gas-phase dissociation TiCl4(SMe2)⁻ → TiCl3(SMe2) + Cl⁻ | ωB97M-V//ωB97X-D3(BJ) (remark: not checked against measurements; far from the other functionals) | fragmentation energy at 0 K: 2.38 eV
HfF4 bulk phase (C2/c), etch reaction HfF4(s) + 3 Hacac(g) → HfF(acac)3(g) + 3 HF(g) | ωB97M-V//r2SCAN+rVV10 (remark: only r2SCAN+rVV10 has a lab check's verdict) | ΔE_overall per atom removed: 2.21 eV
an isolated pair of neutral Sb and Ta atoms, lowest electronic state found, spin-unrestricted | scalar-relativistic r2SCAN | number of spin-up minus spin-down electrons with the atoms 2.2 Å apart: 2 | number of spin-up minus spin-down electrons with the atoms 2.4 Å apart: 2
Os (P63/mmc), unsupported (0001) film with a thickness of 3.02 nm, made, 14 ML, T = 300 K, I ∥ [11-20], atomic-sphere projection | r2SCAN | layer-resolved ballistic conductance fraction (layer 1 from the top): 9.9 % | layer-resolved ballistic conductance fraction (layer 2 from the top): 6.3 % | layer-resolved ballistic conductance fraction (layer 3 from the top): 6.8 % | layer-resolved ballistic conductance fraction (layer 4 from the top): 6.8 % | layer-resolved ballistic conductance fraction (layer 5 from the top): 6.8 % | layer-resolved ballistic conductance fraction (layer 6 from the top): 6.6 %
α-cristobalite SiO2(101) surface with 4.9 Si-H groups per nm², reaction BuSH → SBu* + H* (by S-H scission, opening one of the surface's Si-O bonds; BuSH = butanethiol), 1.63 nm² supercell | HSE06-D3(BJ)//r2SCAN+rVV10 (remark: r2SCAN+rVV10 missed its lab check on barriers) | energy barrier with respect to the adsorbed state: 1.73 eV | apparent activation energy relative to the separated reactants: 1.23 eV
CoSi (P213), 0.2 at% Si above stoichiometry | r2SCAN + dilute-defect thermodynamics (remark: this method missed its lab check on diffusion in compounds) | Ea,eff(V_Co, 300 °C), formation plus migration: 3.32 eV | Ea,eff(V_Si, 300 °C), formation plus migration: 3.56 eV | total effective activation energy Q for diffusion by the Co antisite/vacancy defect pair at 300 °C, sum of formation and migration terms: 6.69 eV | total effective activation energy Q for diffusion by the Si antisite/vacancy defect pair at 300 °C, sum of formation and migration terms: 4.98 eV | effective activation energy for diffusion via the Co interstitial at 300 °C (formation + migration): 6.96 eV | effective activation energy for diffusion via the Si interstitial at 300 °C (formation + migration): 6.13 eV
SiH2N(C(CH3)(NCH3))(CH3) on Co(0001) | rev-vdW-DF2 | total net Bader charge summed over the adsorbate atoms: -0.08 e | work function change upon adsorption at one adsorbate per 0.85 nm²: -1.77 eV | top harmonic vibrational frequency of the adsorbed species: 3082 1/cm
amorphous gallium-zinc oxide (1:5 Ga:Zn), O atom (neighbours Ga at 1.87 Å (which has 4 O), Zn at 1.95 Å (4 O), Zn at 1.97 Å (3 O); 2.95 Å from the defect) at an O vacancy (charge +1; the missing O was bonded to 1 Ga and 2 Zn; nearest metals Zn at 1.5 Å, Zn at 1.8 Å, Ga at 2.9 Å, Zn at 3.0 Å and Zn at 3.5 Å) | HSE06 on r2SCAN geometries (remark: a learned potential made the glass; it may ionize in a larger cell; this form is never the stable one in HSE06) | s-orbital spin population in the atom's PAW sphere: 0.018 electrons | l = 1 projected spin population in the atom's PAW augmentation sphere: 0.048 electrons
TiN (Fm-3m), nitrogen-site cobalt (Co(N)) | PBEsol on r2SCAN geometries (remark: not checked against measurements) | E_sol(Co) vs. bulk Co and N2: 5.78 eV
hydroxylated monoclinic HfO2 (001) slab, 7.6 bridging OH per nm², 5.7 OH per nm² replaced by Cl, reaction OH(surface) + 1/2 Cl2(g) → Cl(surface) + 1/2 O2(g) + 1/2 H2(g), 1.05 nm² surface cell | rev-vdW-DF2//r2SCAN+rVV10 (remark: not checked against measurements) | integral reaction energy at this coverage, averaged from zero coverage: 1.64 eV
a-Ta2O5 (4.7 OH/nm²), full inhibitor layer of 3-hexyne (bound by hexyne + H* → C6H11*), 1.27 nm² periodic slab, molecular surface concentration 3.1 nm⁻² | HSE06-D3(BJ)//r2SCAN+rVV10 (remark: r2SCAN+rVV10 missed its lab check on layers' densities and losses; one patch of a glass that a learned potential made; the slab has a lower form; this layer may not form) | mean ΔE_rxn per molecule: -1.99 eV | ΔE_rxn for re-adsorbing the most weakly bound molecule: -1.99 eV
bixbyite In2O3 (Ia-3), indium-site aluminum (Al(In)), at the In site with 6 O neighbors (average distance 2.18 Å), spin moment 1 μB in the +1 charge state and 0 μB in the 0 charge state, with the +1 charge state in a metastable structure | DD-r2SCAN (remark: the host also self-traps holes; from an extrapolated curve; such barriers missed their lab check, and real ones can be far lower) | classical activation energy for hole capture at charge 0, from the CC diagram: 0.00 eV | Marcus-theory energy barrier to hole capture, initial charge 0: 0.02 eV